r2SCAN+rVV10 gives P2/c ScNbO₄ (010) on P2₁ HfZrO₄ (001) [ferroelectric hafnia (100)] a work of separation of 2.81 J/m², a shortest distance across of 2.13 Å and an interface dipole of -0.565 eV.
r2SCAN+rVV10 gives Fm3̄m NaBr (100) on F4̄3m GaP (110) a work of separation of 0.213 J/m², a shortest distance across of 2.66 Å and an interface dipole of -0.612 eV.
DFT (r2SCAN) predicts that a-ZrO₂ with a Mo₃La metal gate (remark: a learned potential made the glass) has a work function of the parted electrode of 2.79 eV and a unrelaxed work of separation of 2.91 J/m².
r2SCAN+rVV10 predicts that R3̄c Ga₂O₃ (0001) on P3̄m1 BaMg₂Bi₂ (0001) has a work of separation of 2.41 J/m², a shortest distance across of 2.14 Å and an interface dipole of -0.188 eV.
r2SCAN+rVV10 with HSE06 band edges predicts that the Pm3̄m VIr₃ (111)/Pnma BaSi₂O₅ (100) interface (remark: this method failed a lab check: a barrier's change between two metals on one substrate) has an electron barrier of 4.59 eV and a hole barrier of 2.09 eV.
r2SCAN+rVV10 with HSE06 band edges predicts that a bilayer with HfNCl on top of PtTeS has an electron barrier from the lower sheet into the upper of 1.19 eV.
r2SCAN+rVV10 with HSE06 band edges predicts that R-3m RbTbS2(10-14) on P4mm BaTiO3(210) (remark: 4f levels left out) has a valence offset (film less substrate) of 1.02 eV and a conduction offset (film less substrate) of 0.864 eV.
r2SCAN+rVV10 predicts that Pnma ZrGe (001) on Pnma HfSi (001) has a work of separation of 3.88 J/m², a shortest distance across of 2.52 Å and a contact potential of 0.00541 eV.
r2SCAN+rVV10 with HSE06 band edges predicts that a Pbca PdSe₂ (001)/Fm3̄m SrF₂ (110) junction has a valence offset (film less substrate) of 3.95 eV.
r2SCAN+rVV10 with HSE06 band edges gives a R3̄m NaErS₂ (101̄4)/Fd3̄m Si (100) junction (remark: 4f levels left out) a valence offset (film less substrate) of -1.92 eV and a conduction offset (film less substrate) of 0.106 eV.
r2SCAN+rVV10 gives Fm3̄m Xe (110) on C2/m As₂Te₃ (201) a work of separation of 0.119 J/m², a shortest distance across of 3.90 Å and an interface dipole of -0.127 eV.
r2SCAN+rVV10 predicts that Fm-3m Au(111) on R-3m LaCuO2(01-12) has a shortest distance across of 2.35 Å and an interface dipole of 1.56 eV.
r2SCAN with HSE06 band edges gives the Lu₃Si₅/InAs (100) interface (remark: this method failed a lab check: a barrier's change between two contacts on one III–V crystal; this method failed a lab check: a barrier's change between two nitrides or other such compounds on Si or Ge) an electron barrier of -0.484 eV and a hole barrier of 0.733 eV.
r2SCAN+rVV10 predicts that Fm3̄m LaBi (100) on P4₂/mnm MoO₂ (001), lattice match 2 has a work of separation of 1.79 J/m², a shortest distance across of 2.39 Å and a contact potential of -0.374 eV.
r2SCAN+rVV10 gives P3̄m1 Pr₂O₂S (0001) on I4̄2d CuInSe₂ (101) a work of separation of 0.536 J/m², a shortest distance across of 2.11 Å and an interface dipole of -0.940 eV.
r2SCAN+rVV10 predicts that P6₃/mmc Nd (0001) on Fm3̄m LaSe (100) has a work of separation of 1.50 J/m², a shortest distance across of 2.98 Å and a contact potential of 1.15 eV.
r2SCAN+rVV10 predicts that In (101) bonded to corundum-type Al₂O₃ (011̄2) (remark: this method failed a lab check: a work of adhesion's change between two substrates) has a work of separation of 0.570 J/m², a work of adhesion (at most twice the metal's surface energy) of 0.574 J/m² and a contact angle of 83.6 degrees. In the lab, In on Al2O3 shows a work of adhesion of 0.245 J/m² (liquid metal, at metal's melting point).
r2SCAN+rVV10 gives R3̄m CuCrO₂ (11̄02) on I4̄ ZnAl₂Te₄ (100) a work of separation of 0.280 J/m², a shortest distance across of 2.94 Å and an interface dipole of 0.242 eV.
r2SCAN+rVV10 predicts that Fm3̄m Cu (110) on Pnma Co₂Si (100), lattice match 4 has a work of separation of 4.25 J/m², a shortest distance across of 2.29 Å and a contact potential of 0.482 eV.
r2SCAN+rVV10 with HSE06 band edges gives monolayer GaS on MoSi2(110) (remark: this method failed a lab check: a barrier's change between two contacts, against spectra) an electron barrier of 0.572 eV and a hole barrier of 2.70 eV.
r2SCAN+rVV10 gives R3̄m PdCoO₂ (011̄2) on Fddd InOF (101) a shortest distance across of 1.85 Å and an interface dipole of -0.252 eV.
r2SCAN+rVV10 gives I4/mmm HfH₂ (101) on P6₃mc AlN (112̄0) a shortest distance across of 2.10 Å and an interface dipole of 0.176 eV.
r2SCAN+rVV10 gives Fm3̄m Au (100) on P2₁/c SrBiO₃ (010), lattice match 2 (remark: this method failed a lab check: work of separation) a work of separation of 1.30 J/m².
r2SCAN+rVV10 gives Fm3̄m Ag (111) on Fm3̄m Mg₂Ge (111) (remark: this method failed a lab check: work of separation) a work of separation of 1.25 J/m².